First-principles data

r²SCAN + T-matrix and Boltzmann transport run on wurtzite zinc(II) oxide (space group P63mc), Ru on the Zn site, direction-averaged, q = +2, n_def = 1e20 cm⁻³, carrier-phonon scattering not included (remark: this method missed its lab check on dopants that give free carriers; the defect's scattering is probably a little low) finished: lattice thermal conductivity κL at 200 K = 37.5 W/m·K, lattice thermal conductivity κL at 400 K = 21.1 W/m·K, lattice thermal conductivity κL at 600 K = 14.4 W/m·K
r²SCAN + T-matrix and Boltzmann transport run on beta-Ga2O3 (space group C2/m), Ce on Ga's site, octahedral Ga site, charge +1, no free-carrier scattering, 1e20 defects/cm³, averaged over directions (remark: this method missed its lab check on dopants that give free carriers; the defect's scattering is probably a little low) finished: lattice thermal conductivity κL at 200 K = 18.9 W/m·K, lattice thermal conductivity κL at 400 K = 10.1 W/m·K, lattice thermal conductivity κL at 600 K = 7.07 W/m·K
HSE06 (partly with r²SCAN force constants) + T-matrix and Boltzmann transport run on zinc-blende ZnSe (space group F-43m), interstitial Fe atom, q = +1, S = 3/2, without phonon–carrier scattering, n_def = 1×10²⁰ cm⁻³ (remark: the same calculation in r2SCAN missed its lab check on dopants that give free carriers; the defect's scattering is probably a little low; leaves out scattering by the defect's spin or reorientation) finished: lattice thermal conductivity κL at 200 K = 20.1 W/m·K, lattice thermal conductivity κL at 400 K = 10.4 W/m·K, lattice thermal conductivity κL at 600 K = 6.73 W/m·K
HSE06 (partly with r²SCAN force constants) + T-matrix and Boltzmann transport run on wurtzite GaN (space group P63mc), Ni on Ga's site, charge -1, 2 unpaired electrons, no free-carrier scattering, 1e20 defects/cm³, averaged over directions (remark: the same calculation in r2SCAN missed its lab check on dopants that give free carriers; the defect's scattering is probably a little low; leaves out scattering by the defect's spin or reorientation; from a small supercell, whose images affect the defect strongly) finished: lattice thermal conductivity κL at 200 K = 182 W/m·K, lattice thermal conductivity κL at 400 K = 103 W/m·K, lattice thermal conductivity κL at 600 K = 73.2 W/m·K
PBEsol (partly with r²SCAN force constants) + T-matrix and Boltzmann transport run on α-Al2O3 (space group R-3c), Sc on Al's site, charge -1, 1 unpaired electron, no free-carrier scattering, 1e20 defects/cm³, averaged over directions (remark: the same calculation in r2SCAN missed its lab check on dopants that give free carriers; the defect's scattering is probably a little low; leaves out scattering by the defect's spin or reorientation; sensitive to a small gap between the defect's levels) finished: lattice thermal conductivity κL at 200 K = 54.8 W/m·K, lattice thermal conductivity κL at 400 K = 22.4 W/m·K, lattice thermal conductivity κL at 600 K = 14.8 W/m·K
HSE06 (partly with r²SCAN force constants) + T-matrix and Boltzmann transport run on wurtzite aluminium nitride (space group P63mc), Co on the Al site, 1 × 10^20 defects per cm^3, each with charge +1 and 5 unpaired electrons, no scattering by free carriers, mean over crystal directions (remark: the same calculation in r2SCAN missed its lab check on dopants that give free carriers; the defect's scattering is probably a little low; leaves out scattering by the defect's spin or reorientation) finished: lattice thermal conductivity κL at 200 K = 308 W/m·K, lattice thermal conductivity κL at 400 K = 142 W/m·K, lattice thermal conductivity κL at 600 K = 95.5 W/m·K
PBEsol (partly with r²SCAN force constants) + T-matrix and Boltzmann transport run on beta-trisilicon tetranitride, Ir on the Si site, direction-averaged, q = +1, n_def = 1e20 cm⁻³, carrier-phonon scattering not included (remark: the same calculation in r2SCAN missed its lab check on dopants that give free carriers; the defect's scattering is probably a little low; this method makes the pure crystal's conductivity far too high) finished: lattice thermal conductivity κL at 200 K = 54.0 W/m·K, lattice thermal conductivity κL at 400 K = 38.8 W/m·K, lattice thermal conductivity κL at 600 K = 30.1 W/m·K
PBEsol (partly with r²SCAN force constants) + T-matrix and Boltzmann transport run on zinc-blende GeSi (space group F-43m), Fe on Si's site, ordered model, charge -2, 4 unpaired electrons, no free-carrier scattering, 1e20 defects/cm³ (remark: the same calculation in r2SCAN missed its lab check on dopants that give free carriers; leaves out scattering by the defect's spin or reorientation; the real, disordered material conducts heat much less well; sensitive to a small gap between the defect's levels) finished: lattice thermal conductivity κL at 200 K = 55.9 W/m·K, lattice thermal conductivity κL at 400 K = 31.9 W/m·K, lattice thermal conductivity κL at 600 K = 23.3 W/m·K
r²SCAN + T-matrix and Boltzmann transport run on rutile stannic oxide (space group P42/mnm), interstitial Ni atom, 1 × 10^20 defects per cm^3, each with charge +2 and 2 unpaired electrons, no scattering by free carriers, mean over crystal directions (remark: this method missed its lab check on dopants that give free carriers; the defect's scattering is probably a little low; leaves out scattering by the defect's spin or reorientation) finished: lattice thermal conductivity κL at 200 K = 48.0 W/m·K, lattice thermal conductivity κL at 400 K = 25.1 W/m·K, lattice thermal conductivity κL at 600 K = 17.2 W/m·K
HSE06 (partly with r²SCAN force constants) + T-matrix and Boltzmann transport run on IGZO (ZnInGaO4) (space group R3m), Mn on the Zn site, modeled as ordered, 1 x 10^20 defects per cm^3 of charge +1 and 4 unpaired spins, ignoring phonon scattering by free carriers, mean over all directions (remark: the same calculation in r2SCAN missed its lab check on dopants that give free carriers; the defect's scattering is probably a little low; leaves out scattering by the defect's spin or reorientation; the real, disordered material conducts heat much less well) finished: lattice thermal conductivity κL at 200 K = 37.1 W/m·K, lattice thermal conductivity κL at 400 K = 16.0 W/m·K, lattice thermal conductivity κL at 600 K = 10.2 W/m·K
HSE06 (partly with r²SCAN force constants) + T-matrix and Boltzmann transport run on 4H-carborundum, H on the C site, 4H polytype, H displaced from the quasi-cubic C site, q = -1, defect density 1e20 cm^-3, without phonon-carrier scattering, orientation-averaged (remark: the same calculation in r2SCAN missed its lab check on dopants that give free carriers; the defect's scattering is probably a little low; from a small supercell, whose images affect the defect strongly; rough, as an atom is too loosely held to be harmonic) finished: lattice thermal conductivity κL at 200 K = 119 W/m·K, lattice thermal conductivity κL at 400 K = 82.2 W/m·K, lattice thermal conductivity κL at 600 K = 65.7 W/m·K
PBEsol (partly with r²SCAN force constants) + T-matrix and Boltzmann transport run on alpha-germanium, substitutional Ta dopant, 1E20 defects/cm3 of charge +1, Ta shifted off its lattice site (interstitial-like, adjacent vacancy), phonon scattering by carriers not included (remark: the same calculation in r2SCAN missed its lab check on dopants that give free carriers; from a small supercell, whose images affect the defect strongly; the host's gap nearly or wholly closes in this functional; the force constants are rough; sensitive to a small gap between the defect's levels) finished: lattice thermal conductivity κL at 200 K = 25.8 W/m·K, lattice thermal conductivity κL at 400 K = 15.8 W/m·K, lattice thermal conductivity κL at 600 K = 11.6 W/m·K
PBEsol (partly with r²SCAN force constants) + T-matrix and Boltzmann transport run on cubic indium(III) arsenide (space group F-43m), interstitial Zn atom, +2 charge state, 1 × 10²⁰ defects per cm³, excluding phonon scattering by free carriers (remark: the same calculation in r2SCAN missed its lab check on dopants that give free carriers; the defect's scattering is probably a little low; the host's gap nearly or wholly closes in this functional) finished: lattice thermal conductivity κL at 200 K = 18.2 W/m·K, lattice thermal conductivity κL at 400 K = 9.60 W/m·K, lattice thermal conductivity κL at 600 K = 6.38 W/m·K
r²SCAN + T-matrix and Boltzmann transport run on zinc-blende boron monophosphide (space group F-43m), interstitial Mo atom, neutral, defect concentration 1 × 10²⁰ cm⁻³ (remark: this method missed its lab check; may not be converged in the phonon mesh; rough, as an atom is too loosely held to be harmonic) finished: lattice thermal conductivity κL at 200 K = 89.6 W/m·K, lattice thermal conductivity κL at 400 K = 62.7 W/m·K, lattice thermal conductivity κL at 600 K = 51.6 W/m·K
PBEsol (partly with r²SCAN force constants) + T-matrix and Boltzmann transport run on B1 magnesia, Sb on the Mg site, -1 charge state, 1 × 10²⁰ defects per cm³, excluding phonon scattering by free carriers (remark: the same calculation in r2SCAN missed its lab check on dopants that give free carriers; the defect's scattering is probably a little low; may not be converged in the phonon mesh) finished: lattice thermal conductivity κL at 200 K = 27.6 W/m·K, lattice thermal conductivity κL at 400 K = 20.8 W/m·K, lattice thermal conductivity κL at 600 K = 15.3 W/m·K